Simulation summary

compound & space group & system & functional & remark & result & experimental value \\
\hline
GeTe & P3m1 & - & rev-vdW-DF2 & - & formation energy -0.1 eV/atom & GeTe (R3m): formation enthalpy = -33.5 kJ/mol \\
La5Se5S2 & C2/m & (001) surface & r²SCAN & on the LaS side of (001), N next to La, H to S & barrier to splitting gaseous NH3 in r2SCAN 0.38 eV; barrier to splitting adsorbed NH3 in r2SCAN 1.36 eV; transition-state energy for splitting NH3 in r2SCAN 0.38 eV; energy of NH3's fragments side by side in r2SCAN 0.10 eV & - \\
Zr2TiN3 & I4/mmm & O in dilute solid solution & r²SCAN & - & heat of solution of O on N's site -4.55 eV; heat of solution of O on N's site at saturation 0.57 eV; change of volume by one atom of O on N's site 0.1 Å³ & - \\
Zn8PtTe7 & F-43m & - & HSE06 & - & calculated band gap 1.2 eV & - \\
CsTbMgTe3 & Cmcm & - & r2SCAN+rVV10 & 4f moments left out & magnetic moment 0.0 μB/atom & - \\
La2GaAlO6 & R-3 & - & HSEsol & - & calculated least direct gap 5.85 eV; calculated band gap with spin-orbit coupling 5.79 eV; density 7.09 g/cm³; energy above competing phases 5 meV/atom & - \\
Cs11InNb4Te4S12 & P1 & - & r2SCAN+rVV10 & - & magnetic moment 0.0 μB/atom & - \\
In2Cr3O12 & Ia-3d & - & r2SCAN, harmonic & - & lowest optical phonon at Γ (negative if imaginary) by r2SCAN 48 cm⁻¹; highest phonon at Γ without the LO shift by r2SCAN 1031 cm⁻¹; lowest phonon among the waves that double the cell (negative if imaginary) by r2SCAN 52 cm⁻¹; most imaginary phonon (negative, or 0 if there is none) by r2SCAN 0 cm⁻¹; top of the phonon spectrum by r2SCAN 1033 cm⁻¹; mean phonon frequency by r2SCAN 413 cm⁻¹ & - \\
BiSbF7 & P1 & - & HSE06 & - & volume 18 Å³/atom & - \\
Rh4GeAs3 & Pm & interstitial hydrogen atom & r²SCAN & - & change of the cell's net moment with one H atom added 0.00 μB & - \\
ordered AcTe0.5Se0.5 & R-3m & - & r2SCAN+rVV10 & - & calculated band gap 0.0 eV & - \\
Pd2AlO6 & P42/mnm & (110) slab & r²SCAN & - & work function 7.0 eV & - \\
chalcopyrite BeGeAs2 & - & - & DD-RSH-CAM with spin-orbit coupling & - & calculated excess of the least direct gap over the band gap by DD-RSH-CAM 0.37 eV & - \\
KLiBa2B12Se2 & C2221 & - & HSE06 & - & calculated band gap 0.9 eV & - \\
Nb3N & Pnma & - & r²SCAN & - & density 8.04 g/cm³; energy above competing phases 76 meV/atom; cohesive energy 6.73 eV/atom; states at Fermi level 0.30 per eV per atom & - \\
HgF2 & P-3m1 & - & r2SCAN+D4 & - & magnetic moment 0.0 μB/atom & - \\